- MnP-type chromium phosphide, (001) surface plane, 8.9 Å film: GGA-PBE (remark: doubtful) E$_{surf}$ 2.28 J m-2
- TaNbP2 [Cm]: GGA-PBE volume 16.0 Å³ per atom
- Ge$_{2}$CO$_{2}$ [I-4m2]: PBE+D3(BJ) unit cell dimension a 3.139 angstrom, c lattice constant 12.44 angstrom
- L12-ordered Fe$_{3}$Pt, (111) surface plane, 8.5 Å film: GGA-PBEsol N(E) within ~0.2 eV of E$_{F}$ 1.214 states/eV per atom, spin polarization ratio near the Fermi energy -59.52 %, largest atomic spin magnetic moment 2.779 μB